Computed values

- Mn3Co (P63/mmc), Fe substituting for Mn, 1 in 18: LDA density of states within about 0.4 eV of the Fermi level 1.108 states/eV per atom
- (001)-oriented Mo₅Nb₆Ge surface (Immm), d_slab = 6.8 Å: HSE06 (remark: doubtful: it includes the strain energy of another functional's geometry) surface energy 3.20 J/m2